r²SCAN gives a neutral phosphorus vacancy defect (3-fold site) in TaRhP in No. 157 (vs. pure elements, 27 atoms/cell) a defect formation enthalpy ΔHf of 3.7 eV. HSE06 gives neutral hydrogen in an interstitial position in BaIrGaO6 in No. 149 (cell size N_atoms = 27) a density of electronic states g(E) within roughly 0.4 eV on either side of the Fermi level of 0.194 states/eV per atom. HSE06 gives the (0 1 0) surface plane of V7Ru5 in No. 65 (12.6 Å thin film) a work function Φ of 4.8 eV. HSE06 gives a titanium-on-iridium substitution in D019 WIr3 (1-in-18 replacement) a density of electronic states g(E) within roughly 0.4 eV on either side of the Fermi level of 0.461 states/eV per atom. vdW-DF-cx predicts that a (110) film of MgY2Au (about 8 Å thick) has a work function Φ of 3.7 eV. LDA gives neutral gold on the iridium site in Ir2AuZn3 in No. 65 (cell size N_atoms = 24) a density of electronic states g(E) within roughly 0.4 eV on either side of the Fermi level of 0.279 states/eV per atom. PBEsol gives an aluminum-on-germanium substitution (site 7 of 7) in Pt5Ni3Ge7Si in No. 6 (1-in-21 replacement) a density of electronic states g(E) within roughly 0.4 eV on either side of the Fermi level of 0.298 states/eV per atom. r²SCAN gives an iron-on-manganese substitution in TiVCrMn in No. 99 (1-in-8 replacement) a substitutional energy of -0.2 eV. WC gives Li2TaO3 in C2/m (remark: doubtful: it includes the strain energy of another functional's geometry) a formation energy per atom of -2.4 eV per atom. r²SCAN+SOC predicts that the (101) surface of V8Sn in I4/mmm (11.5 Å film) (remark: doubtful: it includes the strain energy of another functional's geometry) has a surface energy per unit area of 2.3 J/m2. BEEF-vdW predicts that a platinum-on-cobalt substitution in Ti4CoAl3 in No. 8 (1-in-5 replacement) has a density of electronic states g(E) within roughly 0.4 eV on either side of the Fermi level of 0.964 states/eV per atom. LDA predicts that the (100) surface of Ca2Ir2Al3 in C2/m (9.4 Å film) has a work function Φ of 3.6 eV. PBEsol gives Rb2K2Zn2SiGe in No. 38 a polycrystalline longitudinal elastic wave velocity vl of 2.982 km/s, a S-wave velocity of the polycrystalline material of 1.609 km/s and a θD from the mean sound velocity of 168.9 K. PBEsol predicts that the (0001) surface plane of Ag5Al2 in No. 166 (15.8 Å thin film) has a surface energy per unit area of 1.0 J/m2. HSE03 gives a lanthanum-on-strontium substitution in Sr2IrPt3Ge4 in No. 21 (1-in-6 replacement) a density of electronic states g(E) within roughly 0.4 eV on either side of the Fermi level of 0.358 states/eV per atom. r²SCAN+SOC gives RuRhPtAl3 in Amm2 a density of electronic states g(E) within roughly 0.2 eV on either side of the Fermi level of 0.207 states/eV per atom. PBEsol predicts that the (100) surface of Ca3PdZn8 in C2/m (8.7 Å film) has a surface energy per unit area of 0.9 J/m2. r²SCAN gives the (10-10) surface of LaCoZn in P-62m (6.1 Å film) a computed energy gap of 0.0 eV. r²SCAN predicts that Ta2Se3 in P21/m has a density of electronic states g(E) within roughly 0.2 eV on either side of the Fermi level of 0.405 states/eV per atom. r²SCAN+SOC predicts that Nb substituting for Zr (site 2 of 3) in Zr3W3Al2C4 in P3m1 (1 in 12) has a density of electronic states g(E) within roughly 0.4 eV on either side of the Fermi level of 0.394 states/eV per atom. PBEsol predicts that the (10-10) surface of Cu5In in P-62m (4.0 Å film) has a density of electronic states g(E) within roughly 0.2 eV on either side of the Fermi level of 0.364 states/eV per atom. r²SCAN gives the (1 1 0) surface plane of Hf5In in No. 123 (6.6 Å thin film) a work function Φ of 4.0 eV. TM predicts that neutral oxygen in an interstitial position in PdNb2S2Se4 in No. 12 (vs. pure elements, 27 atoms/cell) (remark: doubtful: it includes the strain energy of another functional's geometry) has a defect formation enthalpy ΔHf of -0.5 eV. HSE06 predicts that the (0 1 0) surface plane of Mn2HfWO8 in No. 65 (10.5 Å thin film) (remark: not the ground state) has an ionisation energy of 7.6 eV.